Simulation summary

Q: What does Boltzmann equation in r2SCAN+rVV10 give for BiInS3 (No. 11)?
A: The r2SCAN BTE coherent share of κ_lat at 300 K is 13.79 %, the ratio of the largest to the smallest principal lattice thermal conductivity at 300 K in r2SCAN with van der Waals interactions is 2.32, the κ_lat along the lowest-conductivity axis (T = 300 K, r2SCAN+rVV10) is 1.02 W/mK, the mean phonon Γ/ω (r2SCAN+vdW, 300 K) is 4.0 % and the direction-averaged lattice contribution to the thermal conductivity at 300 K from Boltzmann transport theory at the r2SCAN level is 1.74 W/mK.

Q: What does r2SCANh give for DyBi2O4Cl (No. 123) (remark: without LO-TO splitting)?
A: The highest Γ-point phonon frequency is 564 1/cm.

Task: estimate the r2SCAN+U result for tetragonal spinel zinc manganite.
Answer: MFP above which phonons contribute half of κL at 300 K from the Boltzmann transport equation with r²SCAN+U 125.2 nm and four-phonon scattering fraction for heat-carrying modes at 300 K from the Boltzmann transport equation with r2SCAN+U 4.9 %

Task: estimate the r2SCAN+rVV10 result for In4Te3S2 (No. 12).
Answer: mass density 6.00 g/cm³, ΔE vs. competing phases 68 meV per atom, E_coh 3.19 eV per atom and DOS at EF 0.22 per eV per atom

Task: estimate the r2SCAN+rVV10 result for CdZnSn2Sb4 (No. 82).
Answer: incompressibility 47 GPa

Task: estimate the r2SCAN meta-GGA result for the (130) surface of Hf3PdC (Cmcm).
Answer: work function φ 3.91 eV

Task: estimate the r2SCAN meta-GGA result for YNiAl2 (No. 63).
Answer: mass density 4.72 g/cm³, ΔE vs. competing phases -39 meV per atom, E_coh 4.67 eV per atom and DOS at EF 0.38 per eV per atom

Task: estimate the r2SCAN meta-GGA result for the (111) surface of Nb2Si (I4/mcm).
Answer: surface energy γ 2.55 J/m²

Q: What does Meep, on r2SCAN give for Ti3GaN (No. 221)?
A: The wire grid polarizer contrast ratio at 365 nm is 27.3 dB and the pass-axis transmittance of the wire grid at 365 nm is 67 %.

Task: estimate the r2SCAN+rVV10 result for SbTe2Se6 (No. 12).
Answer: enthalpy of formation -0.06 eV per atom

Task: estimate the Boltzmann equation in the hybrid HSE06 result for chalcopyrite copper aluminum ditelluride.
Answer: coherence fraction κC/κL at 300 K (HSE06, BTE) 1.24 %, κph anisotropy ratio (max/min, 300 K, HSE06-BTE) 1.02, lowest principal lattice thermal conductivity κ_lat at T = 300 K with the HSE06 hybrid functional 8.34 W/mK, HSE06 mean relative line width of the phonon modes at 300 K from the Peierls-Boltzmann equation 1.09 % and HSE06-BTE ⟨κl⟩ at 300 K 8.39 W/mK
Experiment gives it a thermal conductivity of 0.032 W/(cm K) (chalcopyrite).

Q: What does r2SCAN+rVV10 give for the Tl2Cd5Se8(1 0 0) surface (No. 119)?
A: The IP is 5.99 eV.